DFT results

At the HSE06 on r2SCAN geometries level, an O atom (bonded to 2 In, 1 Ga and 1 Zn; 3.77 Å from the defect) at interstitial H (charge +1; as a hydroxyl; nearest metals Zn at 2.4 Å, Zn at 2.5 Å, Ga at 2.6 Å, In at 2.7 Å and In at 2.8 Å) in amorphous In-Ga-Zn oxide (In:Ga:Zn = 4:2:3) (remark: such values missed their lab check; a learned potential made the glass) shows a quadrupole coupling C_Q of ¹⁷O of -3.25 MHz.
At the transition-state theory on HSE06-D3(BJ)//r2SCAN+rVV10 level, the ligand transfer F* + In(CH3)3 → CH3* + InF(CH3)2, which hands CH3 to a top Hf atom (originally bonded to 5 F and 3 O) on m-HfO2(-111) fluorinated to 18.3 F per nm² (1.31 nm^2 surface supercell) (remark: r2SCAN+rVV10 missed its lab check on barriers; a barrierless path may exist; a lower path may exist; the products lie above the transition state; the starting site has a lower form; the surface is metastable, as it has a lower form) shows a log10 of the rate of crossing the barrier in s⁻¹ (from the gas at 1 Torr, per free site, 150 °C) of 0.5, a log10 of the rate of crossing the barrier in s⁻¹ (from the gas at 1 Torr, per free site, 250 °C) of 0.3, a log10 of the rate of crossing the barrier in s⁻¹ (from the gas at 1 Torr, per free site, 350 °C) of 0.2, a log10 of the rate constant of crossing the barrier in s⁻¹ (from the adsorbed state, 150 °C) of 4.7, a log10 of the rate constant of crossing the barrier in s⁻¹ (from the adsorbed state, 250 °C) of 5.9 and a log10 of the rate constant of crossing the barrier in s⁻¹ (from the adsorbed state, 350 °C) of 6.8.
According to B2GP-PLYP-D3(BJ)//ωB97X-D3(BJ), the gas-phase ion-pair formation e⁻ + GeH2Me2 → GeHMe2⁺ + H⁻ + e⁻ (remark: not checked against measurements) has a thermochemical threshold energy at 0 K of 9.74 eV.
At the r2SCAN with HSE06 band edges level, As on N's site in wurtzite AlN (P63mc) (with the pure elements as reservoirs) (remark: not checked against measurements) shows a formation energy with Fermi level in mid gap of 5.70 eV and a most stable charge with Fermi level in mid gap of 0.00 e.
At the rev-vdW-DF2 level, substitutional In at a site 2.3 Å below the Pt(111) surface (remark: this method missed its lab check on pure metals) shows a substitution energy (In taken from gaseous InH3 minus 3/2 H2, Pt returned to solid Pt) of -3.70 eV and a segregation energy (from the like site 4.6 Å deep, negative if this site is favored) of -0.27 eV.
At the transition-state theory on HSE06-D3(BJ)//r2SCAN+rVV10 level, the reaction O-[C4H12NSi]* + HfCp2Me2 → O-Hf(C5H5)2Me* + [C4H12NSi]Me (HfCp2Me2 = bis(cyclopentadienyl)dimethylhafnium) at a full inhibitor layer of bis(dimethylamino)dimethylsilane (bound by SiMe2(NMe2)2 + H* → SiC4H12N* + C2H7N; 2.1 per nm²), less one molecule per cell, on amorphous SiO2 with 4.1 OH per nm² (1.45 nm² cell, gas at 10 Pa) (remark: not checked against measurements; a higher saddle may lie on the way; from a constrained structure, not a true saddle; one patch of a glass that a learned potential made; the reference layer relaxed to a lower form; the slab has a lower form; with estimated vibrations) shows a log10 of the net rate per site in s⁻¹, ignoring competing reactions (150 °C) of -28.2, a log10 of the net rate per site in s⁻¹, ignoring competing reactions (250 °C) of -23.2 and a log10 of the net rate per site in s⁻¹, ignoring competing reactions (350 °C) of -19.7.
According to r2SCAN+rVV10, the reaction HfCl* + F* + HCl(g) → HfCl2* + HF(g) at the added Hf atom (originally bonded to 6 F) on HfF4(100) with a single extra HfF4 formula unit (1.52 nm^2 surface supercell) (remark: not checked against measurements) has a reaction energy of the ligand's uptake of 0.27 eV.
According to r²SCAN, an In atom (with a share of the trapped electrons; neighbours O at 2.14, 2.22, 2.23, 2.25 and 2.32 Å; nearest metal In at 2.94 Å; 2.48 Å from the defect) at interstitial H (charge -1; as a hydroxyl; nearest metals In at 2.5 Å, In at 2.5 Å, In at 2.6 Å, In at 2.8 Å and In at 2.8 Å) in non-crystalline In2O3 (remark: such values missed their lab check, which had only other elements; a learned potential made the glass; it may ionize in a larger cell; metals trap two of the electrons, and in HSE06 such forms are almost never as stable as charge +1; includes a lasting rearrangement of the glass) has a quadrupole coupling C_Q of ¹¹⁵In of 190 MHz and a field-gradient asymmetry η of 0.02.
According to ωB97X-D3(BJ), gaseous MoCpMe(CO)3 (name: tricarbonyl(cyclopentadienyl)(methyl)molybdenum) has a shortest Mo-C distance (center to ligand) of 1.987 Å, a longest Mo-C distance (center to ligand) of 2.364 Å, a smallest C-Mo-C angle of 72 degrees, a largest C-Mo-C angle of 133 degrees, a smallest C-Mo-Cp angle of 110 degrees and a largest C-Mo-Cp angle of 126 degrees.
According to scalar-relativistic PBE0, an isolated neutral P–Os atom pair (ΔE = E_pair − ΣE_atom, lowest electronic state identified) (remark: not checked against measurements; lacks spin-orbit coupling, which matters here) has an interaction energy (0.9 Å apart) of 194.9 eV, an interaction energy (1 Å apart) of 120.1 eV, an interaction energy (1.1 Å apart) of 73.80 eV, an interaction energy (1.2 Å apart) of 45.17 eV, an interaction energy (1.3 Å apart) of 27.01 eV and an interaction energy (1.4 Å apart) of 14.83 eV.
According to r2SCAN with half a core hole, the O atom (of those within 4 Å) whose 1s level changes most at an O vacancy (charge 0) in low-density a-InGaZnO4 (ρ = 5.53 g/cm³) (remark: such values missed their lab check; a learned potential made the glass; some sites may ionize in a larger cell; some sites include a lasting rearrangement of the glass) has an onset of the O K-edge absorption (where the cross-section reaches 0.25 Mb, with 1 eV broadening, calibrated to ZnO's measured peak, mean over 16 sites) of 531.79 eV, an onset of the O K-edge absorption (where the cross-section reaches 0.25 Mb, with 1 eV broadening, calibrated to ZnO's measured peak, lowest of 16 sites) of 530.64 eV, an onset of the O K-edge absorption (where the cross-section reaches 0.25 Mb, with 1 eV broadening, calibrated to ZnO's measured peak, highest of 16 sites) of 532.48 eV, a scatter (1σ) of the onset of the O K-edge absorption (over 16 sites) of 0.56 eV, an onset of the O K-edge absorption (where the cross-section reaches 0.25 Mb, with 1 eV broadening, calibrated to ZnO's measured peak, mean over the 3 sites where it's bonded to 2 Ga and 1 Zn) of 532.32 eV and an onset of the O K-edge absorption (where the cross-section reaches 0.25 Mb, with 1 eV broadening, calibrated to ZnO's measured peak, mean over the 5 sites where it's bonded to 1 In, 1 Ga and 1 Zn) of 531.60 eV.
According to transition-state theory on HSE06-D3(BJ)//r2SCAN+rVV10 with a ωB97M-V cluster correction, the etch step (*Si)2(*SiCl)Si• + CF4(g) → (*Si)2(*SiCl)SiF + CF3(g) (the dangling bond taking F from CF4) on Cl/Si(100)-(2×1) with Cl-Si-Si-Cl dimers (supercell cross-section 1.18 nm²) (remark: r2SCAN+rVV10 missed its lab check on barriers; semilocal DFT tends to lower or remove radicals' barriers) has a log10 of the rate of crossing the barrier in s⁻¹ (from the gas at 1 Torr, per free site, 25 °C) of -20.5, a log10 of the rate of crossing the barrier in s⁻¹ (from the gas at 1 Torr, per free site, 250 °C) of -10.1, a log10 of the rate of crossing the barrier in s⁻¹ (from the gas at 1 Torr, per free site, 600 °C) of -4.4 and a log10 of the rate constant of crossing the barrier in s⁻¹ (from the adsorbed state, 25 °C) of -12.1.